DFT-r2SCAN gives LiMnScTi3O8 (R3m) a density of 4.01 g/cm³, a formation energy ΔE_cp relative to the most competing phases of 33 meV atom⁻¹ and a cohesive energy (E_coh) of 6.33 eV per atom.

r2SCAN+rVV10 predicts that ordered Cs0.5Li0.5BeI1.5Br1.5 (P1) has a density of 4.07 g/cm³ and a cohesive energy (E_coh) of 3.15 eV per atom.

DFT-r2SCAN gives Sc2PdSi3 (scandium palladium silicide) (Fmmm) a density of 4.51 g/cm³, a formation energy ΔE_cp relative to the most competing phases of 40 meV atom⁻¹, a cohesive energy (E_coh) of 5.16 eV per atom and a density of states at the Fermi energy of 0.45 per eV per atom.

DFT-r2SCAN predicts that Co5Ge3 (cobalt germanide) (P-62m) (without spin polarization) has a density of 8.91 g/cm³, a cohesive energy (E_coh) of 4.31 eV per atom and a density of states at the Fermi energy of 0.883 per eV per atom.

DFT-PBEsol predicts that YNi4B (P6/mmm) has a density of 7.73 g/cm³, a formation energy ΔE_cp relative to the most competing phases of -24 meV atom⁻¹ and a density of states at the Fermi energy of 0.40 per eV per atom.

DFT-r2SCAN gives CsY6Bi2Te5 (cesium yttrium bismuth telluride) (P3m1) a density of 6.23 g/cm³, a formation energy ΔE_cp relative to the most competing phases of 21 meV atom⁻¹, a cohesive energy (E_coh) of 4.40 eV per atom and a density of states at the Fermi energy of 0.37 per eV per atom.

DFT-r2SCAN predicts that Na7LuSeS (P3m1) has a density of 2.23 g/cm³, a formation energy ΔE_cp relative to the most competing phases of 49 meV atom⁻¹, a cohesive energy (E_coh) of 2.49 eV per atom and a density of states at the Fermi energy of 0.32 per eV per atom.

Measurements on Cu15Si4 (I-43d) find a density of 7.78 g/cm³ (cubic). DFT-r2SCAN gives Cu15Si4 (I-43d) a density of 7.97 g/cm³, a formation energy ΔE_cp relative to the most competing phases of 2 meV atom⁻¹, a cohesive energy (E_coh) of 4.14 eV per atom and a density of states at the Fermi energy of 0.20 per eV per atom.

DFT-r2SCAN predicts that Rb2Pt2Ge (rubidium platinum germanide) (Immm) has a density of 8.03 g/cm³, a formation energy ΔE_cp relative to the most competing phases of 73 meV atom⁻¹, a cohesive energy (E_coh) of 3.64 eV per atom and a density of states at the Fermi energy of 0.47 per eV per atom.

DFT-r2SCAN predicts that Co4Be16Al3 intermetallic (P-43m) has a density of 3.66 g/cm³, a formation energy ΔE_cp relative to the most competing phases of 137 meV atom⁻¹ and a cohesive energy (E_coh) of 4.09 eV per atom.

DFT-r2SCAN predicts that Nb5C4N (P-6m2) has a density of 7.84 g/cm³, a formation energy ΔE_cp relative to the most competing phases of 20 meV atom⁻¹, a cohesive energy (E_coh) of 7.50 eV per atom and a density of states at the Fermi energy of 0.27 per eV per atom.

In the lab, Ag3Sn (Pmmn) shows a density of 9.93 g/cm³ (Cu3Ti type (oP8)). r2SCAN+rVV10 predicts that orthorhombic Ag3Sn has a density of 9.95 g/cm³, a formation energy ΔE_cp relative to the most competing phases of -1 meV atom⁻¹, a cohesive energy (E_coh) of 3.24 eV per atom and a density of states at the Fermi energy of 0.26 per eV per atom.

DFT-r2SCAN gives BaRu2B2 (barium ruthenium boride) (I4/mmm) a density of 6.63 g/cm³, a cohesive energy (E_coh) of 5.77 eV per atom and a density of states at the Fermi energy of 0.478 per eV per atom.

r2SCAN+U+rVV10 gives K5MnZrNbO5F6 (P-42_1m) a density of 3.60 g/cm³ and a formation energy ΔE_cp relative to the most competing phases of 28 meV atom⁻¹.

DFT-r2SCAN gives LaNi2P2 (lanthanum nickel phosphide) (I4/mmm) a density of 6.57 g/cm³, a cohesive energy (E_coh) of 5.06 eV per atom and a density of states at the Fermi energy of 0.673 per eV per atom.

DFT-r2SCAN predicts that Sr4Mg8In3Ga3Al2N16 (Pm) has a density of 4.73 g/cm³, a formation energy ΔE_cp relative to the most competing phases of 21 meV atom⁻¹ and a cohesive energy (E_coh) of 4.18 eV per atom.

r2SCAN+U predicts that Mg5V6O10F2 (P4/mmm) has a density of 4.46 g/cm³ and a formation energy ΔE_cp relative to the most competing phases of 67 meV atom⁻¹.

DFT-r2SCAN predicts that BaCaGa4 (P6/mmm) has a density of 4.93 g/cm³, a formation energy ΔE_cp relative to the most competing phases of 13 meV atom⁻¹, a cohesive energy (E_coh) of 3.16 eV per atom and a density of states at the Fermi energy of 0.47 per eV per atom.

DFT-r2SCAN gives Cu3Ga3Al4 intermetallic (Im-3m) a density of 5.38 g/cm³, a formation energy ΔE_cp relative to the most competing phases of 141 meV atom⁻¹, a cohesive energy (E_coh) of 3.48 eV per atom and a density of states at the Fermi energy of 0.29 per eV per atom.

DFT-r2SCAN predicts that Ti2Ta2O9 (P2/m) has a density of 6.05 g/cm³, a formation energy ΔE_cp relative to the most competing phases of 17 meV atom⁻¹ and a cohesive energy (E_coh) of 7.09 eV per atom.

DFT-r2SCAN predicts that Sr6ScGa(BO3)6 (R-3) has a density of 4.33 g/cm³, a formation energy ΔE_cp relative to the most competing phases of -11 meV atom⁻¹ and a cohesive energy (E_coh) of 6.35 eV per atom.

In experiments on AlO(OH) (diaspore, Pnma), the density is 3.4 g/cm³ (specific gravity). DFT-r2SCAN gives boehmite (aluminum oxyhydroxide) (Cmc2_1) a density of 3.11 g/cm³, a formation energy ΔE_cp relative to the most competing phases of 6 meV atom⁻¹ and a cohesive energy (E_coh) of 5.39 eV per atom.

r2SCAN+U predicts that Y3VO6 (R-3) has a density of 5.05 g/cm³ and a formation energy ΔE_cp relative to the most competing phases of 22 meV atom⁻¹.

DFT-r2SCAN predicts that KIrAs (P4/nmm) has a density of 5.91 g/cm³, a formation energy ΔE_cp relative to the most competing phases of 13 meV atom⁻¹, a cohesive energy (E_coh) of 4.08 eV per atom and a density of states at the Fermi energy of 0.51 per eV per atom.

DFT-r2SCAN predicts that MoTcB4 (molybdenum technetium boride) (Pmmn) has a density of 7.10 g/cm³, a formation energy ΔE_cp relative to the most competing phases of 57 meV atom⁻¹, a cohesive energy (E_coh) of 6.51 eV per atom and a density of states at the Fermi energy of 0.25 per eV per atom.

DFT-r2SCAN predicts that ordered Ba0.5Sr0.5OsIrB2 (P-4m2) has a density of 9.80 g/cm³, a cohesive energy (E_coh) of 6.37 eV per atom and a density of states at the Fermi energy of 0.46 per eV per atom.

DFT-r2SCAN predicts that Mg2Sc3AlS8 (magnesium scandium aluminum sulfide) (R-3m) has a density of 2.64 g/cm³, a formation energy ΔE_cp relative to the most competing phases of 27 meV atom⁻¹ and a cohesive energy (E_coh) of 4.92 eV per atom.

vdW-DF-cx predicts that Li3BC2 (P-3m1) has a density of 1.60 g/cm³, a formation energy ΔE_cp relative to the most competing phases of 89 meV atom⁻¹ and a density of states at the Fermi energy of 0.10 per eV per atom.

DFT-r2SCAN predicts that NaMgBrCl2 (Pnma) has a density of 2.87 g/cm³, a formation energy ΔE_cp relative to the most competing phases of 40 meV atom⁻¹ and a cohesive energy (E_coh) of 3.32 eV per atom.

Experimentally, BaThO3 (Pm-3m) has a density of 7.63 g/cm³ (cubic perovskite, theoretical density). DFT-r2SCAN predicts that BaThO3 (barium thorate) (Pm-3m) has a density of 7.24 g/cm³, a formation energy ΔE_cp relative to the most competing phases of 110 meV atom⁻¹ and a cohesive energy (E_coh) of 6.83 eV per atom.

Experimentally, Sb2S3 (Pnma) has a density of 4.61 g/cm³ (orthorhombic, single crystal, 293 K) and a cohesive energy of 3.12 eV per atom (heats of formation). r2SCAN+rVV10 predicts that stibnite antimony trisulfide (Pnma) has a density of 4.57 g/cm³, a formation energy ΔE_cp relative to the most competing phases of -68 meV atom⁻¹ and a cohesive energy (E_coh) of 3.28 eV per atom.

DFT-r2SCAN gives ordered Hf0.5Zr0.5IrSb (P-4m2) a density of 11.84 g/cm³, a formation energy ΔE_cp relative to the most competing phases of 0 meV atom⁻¹ and a cohesive energy (E_coh) of 6.31 eV per atom.